Simulation summary

Within r2SCAN+rVV10, Ga2GeO5 (Pnnm) is found to have a density of 4.98 g/cm³, an energy relative to competing phases of 37 meV per atom and a cohesion energy of 5.06 eV per atom. In the lab, Ga2GeO5 (Pnnm) shows a density of 4.98 g/cm³.